Calculated properties

- bixbyite diindium trioxide, Zn at the In position (ZnIn), indium site of C2 point symmetry, defect with charge -1 e: r2SCAN displacement of Zn from the lattice site 0.03 Å
- zincblende gallium monophosphide, Zn at the Ga position (ZnGa), charge state -1: r2SCAN displacement of Zn from the lattice site 0.00 Å
- cubic cadmium(II) telluride, Zn at the Cd position (ZnCd), charge-neutral: r2SCAN (remark: a lower structure may have been missed; this charge state may not be the stable one) displacement of Zn from the lattice site 0.01 Å